First-principles data

According to PET-MAD-S 1.6 (machine-learned potential), Ir2Si in Pnma, orthorhombic has a formation energy of -0.49 eV per atom.
At the r²SCAN level, Zr3Hf2ScN6 in C2/m, monoclinic shows a formation energy of -2.00 eV per atom.
According to MS-PBEl, Ga3In3S2Te4 in Cm, monoclinic (remark: doubtful: it includes the strain energy of another functional's geometry) has a formation energy of -0.35 eV per atom.
At the LDA level, Tl2SiSe3 in P-1 (remark: doubtful: it includes the strain energy of another functional's geometry) shows a formation energy of -0.38 eV per atom.